Computed values

formula; method; remark; result
La2Pd2O5(110) grown on MgF2(101); r2SCAN+rVV10 with HSE06 band edges; -; "barrier height for holes going from the film to the substrate 4.70 eV; barrier height for electrons going from the substrate to the film -2.07 eV"
BaSrTi2O6(110) [perovskite (100)] grown on Co3O4(100); r2SCAN+rVV10 with HSE06 band edges; -; "barrier height for holes going from the film to the substrate 0.335 eV; barrier height for electrons going from the substrate to the film 0.439 eV"
MgGeAs2(110) grown on CuInSe2(110); r2SCAN+rVV10 with HSE06 band edges; -; "barrier height for holes going from the film to the substrate 0.0722 eV; barrier height for electrons going from the substrate to the film 0.844 eV"
Sb2S3(100) grown on Si(100); r2SCAN+rVV10 with HSE06 band edges; -; "barrier height for holes going from the film to the substrate -0.205 eV; barrier height for electrons going from the substrate to the film 0.464 eV"
InSb(110) grown on OsSi(110); r2SCAN+rVV10 with HSE06 band edges; -; "barrier height for holes going from the film to the substrate -0.600 eV; barrier height for electrons going from the substrate to the film -1.31 eV"
CaAgP(10-10) grown on SrZnO2(101); r2SCAN+rVV10 with HSE06 band edges; -; "barrier height for holes going from the film to the substrate 2.78 eV; barrier height for electrons going from the substrate to the film -0.930 eV"
LaAsTe(001) grown on MoSe2(0001); r2SCAN+rVV10 with HSE06 band edges; -; "barrier height for holes going from the film to the substrate 1.03 eV; barrier height for electrons going from the substrate to the film 0.0863 eV"
MgGeAs2(001) grown on RbLaO2(10-14); r2SCAN+rVV10 with HSE06 band edges; -; "barrier height for holes going from the film to the substrate 1.36 eV; barrier height for electrons going from the substrate to the film -1.87 eV"
CaF2(110) grown on HgCdTe2(100) [zincblende (110)], lattice match 3; r2SCAN+rVV10 with HSE06 band edges; -; "barrier height for holes going from the film to the substrate -5.28 eV; barrier height for electrons going from the substrate to the film 3.78 eV"
SmSI(0001) grown on NdOBr(001); r2SCAN+rVV10 with HSE06 band edges; 4f levels left out; "barrier height for holes going from the film to the substrate 0.936 eV; barrier height for electrons going from the substrate to the film -1.38 eV"
Bi2Te2S(0001) grown on PbS(111); r2SCAN+rVV10 with HSE06 band edges; -; "barrier height for holes going from the film to the substrate -1.18 eV; barrier height for electrons going from the substrate to the film -1.39 eV"
CaTiO3(001) grown on Si(110); r2SCAN+rVV10 with HSE06 band edges; -; "barrier height for holes going from the film to the substrate -3.55 eV; barrier height for electrons going from the substrate to the film -0.735 eV"
I4/mmm Ba2HfS4(001) on F-43m GaAs(100); r2SCAN+rVV10 with HSE06 band edges; -; "barrier height for holes going from the film to the substrate -2.05 eV; barrier height for electrons going from the substrate to the film -1.73 eV"
NbFeSb(110) grown on LiZnN(110); r2SCAN+rVV10 with HSE06 band edges; -; "barrier height for holes going from the film to the substrate 1.24 eV; barrier height for electrons going from the substrate to the film 0.600 eV"
ZrSiO4(110) grown on LiO(10-12); r2SCAN+rVV10 with HSE06 band edges; -; "barrier height for holes going from the film to the substrate -1.32 eV; barrier height for electrons going from the substrate to the film 0.805 eV"
PbSe(110) grown on GdAlO3(100), lattice match 2; r2SCAN+rVV10 with HSE06 band edges; 4f levels left out; "barrier height for holes going from the film to the substrate 3.19 eV; barrier height for electrons going from the substrate to the film -3.33 eV"
Si2N2O(100) grown on Bi2MgO6(101); r2SCAN+rVV10 with HSE06 band edges; -; "barrier height for holes going from the film to the substrate 0.228 eV; barrier height for electrons going from the substrate to the film 5.81 eV"
MgGeAs2(110) grown on InSe(0001) [P63/mmc]; r2SCAN+rVV10 with HSE06 band edges; -; "barrier height for holes going from the film to the substrate 0.384 eV; barrier height for electrons going from the substrate to the film 0.776 eV"
Ag2O(110) grown on Sb2Se3(100); r2SCAN+rVV10 with HSE06 band edges; -; "barrier height for holes going from the film to the substrate -0.426 eV; barrier height for electrons going from the substrate to the film -0.736 eV"
MgSiN2(010) grown on BaMoO4(101); r2SCAN+rVV10 with HSE06 band edges; -; "barrier height for holes going from the film to the substrate 2.44 eV; barrier height for electrons going from the substrate to the film 2.51 eV"
P42/nmc HgI2(001) on Fd-3m Ge(100); r2SCAN+rVV10 with HSE06 band edges; -; "barrier height for holes going from the film to the substrate -1.53 eV; barrier height for electrons going from the substrate to the film -0.431 eV"
LiO(11-20) grown on tetragonal ZrO2(100), lattice match 2; r2SCAN+rVV10 with HSE06 band edges; -; "barrier height for holes going from the film to the substrate 0.128 eV; barrier height for electrons going from the substrate to the film -1.20 eV"
R3m MoS2(0001) on Ibam SiSe2(100); r2SCAN+rVV10 with HSE06 band edges; -; "barrier height for holes going from the film to the substrate 0.624 eV; barrier height for electrons going from the substrate to the film -0.622 eV"
F-43m BeTe(100) on Fm-3m YN(100); r2SCAN+rVV10 with HSE06 band edges; -; "barrier height for holes going from the film to the substrate 0.968 eV; barrier height for electrons going from the substrate to the film 2.29 eV"
Pnma BaCO3(100) on P42/mnm TiO2(101); r2SCAN+rVV10 with HSE06 band edges; -; "barrier height for holes going from the film to the substrate -0.980 eV; barrier height for electrons going from the substrate to the film 1.91 eV"
Ba4As2O(001) grown on InSbS3(001); r2SCAN+rVV10 with HSE06 band edges; -; "barrier height for holes going from the film to the substrate 1.82 eV; barrier height for electrons going from the substrate to the film 0.797 eV"
ZnSe(100) grown on NdOBr(001); r2SCAN+rVV10 with HSE06 band edges; 4f levels left out; "barrier height for holes going from the film to the substrate 2.17 eV; barrier height for electrons going from the substrate to the film -0.979 eV"
R-3c Ga2O3(0001) on P63/mmc MoS2(0001); r2SCAN+rVV10 with HSE06 band edges; -; "barrier height for holes going from the film to the substrate -1.21 eV; barrier height for electrons going from the substrate to the film 1.98 eV"
P21 HfZrO4(001) [ferroelectric hafnia (100)] on I41/a BaWO4(101); r2SCAN+rVV10 with HSE06 band edges; -; "barrier height for holes going from the film to the substrate -0.453 eV; barrier height for electrons going from the substrate to the film -0.949 eV"
Ag3AsS4(010) grown on TlInSe2(100); r2SCAN+rVV10 with HSE06 band edges; -; "barrier height for holes going from the film to the substrate -0.277 eV; barrier height for electrons going from the substrate to the film 0.363 eV"
Pbca PdSe2(001) on P-3m1 Pr2O2Se(01-11); r2SCAN+rVV10 with HSE06 band edges; 4f levels left out; barrier height for holes going from the film to the substrate 0.520 eV
Fm-3m Ba2MgWO6(110) on Fm-3m SrF2(110); r2SCAN+rVV10 with HSE06 band edges; -; "barrier height for holes going from the film to the substrate 3.65 eV; barrier height for electrons going from the substrate to the film -1.14 eV"